Computed values

SevenNet-0 (machine-learned potential) predicts that VKCsF2Br4 in I-4m2 has a lowest optical-branch frequency at the BZ center (negative for an imaginary mode) of -26.84 cm^-1.

rev-vdW-DF2 predicts that Zr2N2BrI in Pmm2 has a lowest optical-branch frequency at the BZ center (negative for an imaginary mode) of 42.65 cm^-1.

EAM (force field) gives Cu8Ta in I4/mmm a lowest optical-branch frequency at the BZ center (negative for an imaginary mode) of 111.0 cm^-1.

PBEsol predicts that PtCo5MoTa in P4/mmm has a lowest optical-branch frequency at the BZ center (negative for an imaginary mode) of 109.1 cm^-1.

PET-OMAD-S (machine-learned potential) predicts that Hf6Sc2AsP3 in Amm2 has a lowest optical-branch frequency at the BZ center (negative for an imaginary mode) of 27.28 cm^-1.

MACE-MPA-0 (machine-learned potential) predicts that Ag2B2S2TeSe in C2 (remark: doubtful: it relaxed to a cell whose proportions differ from the given one's by over 8%) has a lowest optical-branch frequency at the BZ center (negative for an imaginary mode) of 35.75 cm^-1.

PBEsol predicts that UWN4 in P4/mmm (+1.5% biaxial strain in the (001) plane) has a lowest optical-branch frequency at the BZ center (negative for an imaginary mode) of -535.3 cm^-1.

PBEsol predicts that Nb3Pt2 in I4/mmm has a lowest optical-branch frequency at the BZ center (negative for an imaginary mode) of 93.34 cm^-1.